First-principles data

Mg₃Zn₂O₅ [C2/m, no. 12]
functional: rigid-ion Morse (force field)
compression modulus: 176 GPa

MgGeN₂ [R3̄m, no. 166], N-site O (O_N), 1/14 substitution
functional: r²SCAN
substitutional energy: -1.09 eV

PbSnO₂ [Pmm2, no. 25]
functional: r2SCAN+rVV10
remark: doubtful: it includes the strain energy of another functional's geometry
enthalpy of formation: -1.34 eV per atom

HfMoCN [P3m1], (11-20) surface, 5.9 Å film
functional: MACE-MPA-0 (machine-learned potential)
surface energy γ: 2.04 J/m²

rock-salt ZrN [Fm-3m], (110) surface, 8.1 Å film
functional: GGA-PBE
electron work function: 2.81 eV
measured: ZrN (Fm-3m): work function = 3.9 eV

rutile GeO2 [P42/mnm], (001) surface, 4.3 Å film
functional: HSE06@PBE
ionisation energy: 8.24 eV

CaPbMo₂O₈ [I4̄, no. 82]
functional: CHGNet 0.3.0 (machine-learned potential)
stiffness matrix element C44: 14.89 GPa
Poisson's ratio (Voigt–Reuss–Hill average): 0.381

Ru2Co3Si5 [P4/mmm], (110) surface, 8.1 Å film
functional: GGA-PBE
DOS within ~0.2 eV of EF: 0.504 states/eV per atom

HfZrN₂Cl₂ [C2/m, no. 12], 2D slab, 2 ML
functional: rev-vdW-DF2
hole conductivity effective mass (directional harmonic mean): 2.054 mₑ

(100)-oriented Ta₂AsP surface [Imm2, no. 44], 5.0 Å thick layer
functional: DFT-LDA
electron work function: 4.93 eV

Ga₂Al₂SiO₈ [C2/m, no. 12]
functional: GGA-PBEsol
electron effective mass: 0.38 mₑ

(010)-oriented In₂AlPSb₂ surface [Imm2, no. 44], 4.4 Å thick layer
functional: HSE
theoretical energy band gap: 1.29 eV

(110)-oriented fluorite-type Al₂Cu surface [Fm3̄m, no. 225], 6.1 Å thick layer
functional: GGA-PBEsol
remark: doubtful
DOS within ~0.2 eV of EF: 0.412 states/eV per atom

MgZnSe2 [P3m1]
functional: HSE
theoretical energy band gap: 2.94 eV

(010)-oriented BaSbBr surface [Fdd2, no. 43], 10.2 Å thick layer
functional: GGA-PBEsol
ionisation energy: 3.59 eV

Hg₈SeSTe₆ [Amm2, no. 38]
functional: GGA-PBE
theoretical energy band gap: 0.00 eV

(101̄1)-oriented Au₄Ag surface [R3̄m, no. 166], 7.6 Å thick layer
functional: PBE+D4
electron work function: 5.08 eV

LiNbO3-type ZnGeO3 [R3c]
functional: GGA-PBE
theoretical minimum direct energy gap: 1.395 eV

Mg₂H₂O₃ [P3̄m1, no. 164], 2D slab, 3 ML
functional: CHGNet 0.3.0+D3(BJ) (machine-learned potential)
cleavage energy Ecl: 0.34 J/m²

(010)-oriented HfZrO₄ surface [Pmmn, no. 59], 3.6 Å thick layer
functional: HSE06@PBE
theoretical minimum direct energy gap: 5.596 eV

PtHgPb4 [I422], (100) surface, 11.3 Å film
functional: r²SCAN
electron work function: 3.91 eV

WMo₃N₄ [P3̄m1, no. 164], W-site vanadium, 1/4 substitution
functional: r²SCAN
substitutional energy: -2.17 eV

ZrTiSi₄ [Pmmn, no. 59]
functional: DFT-LDA
lattice parameter along the a axis: 3.572 Å
cell length b: 3.592 Å
unit-cell parameter c: 13.95 Å
crystallographic density Dx: 4.666 g/cm^3
mean NN distance: 2.513 Å
closest atom–atom distance: 2.385 Å

CdHgSTe [P3m1, no. 156]
functional: GGA-PBEsol
lowest q = 0 optical phonon frequency ν_opt (minus sign if imaginary): 24.07 1/cm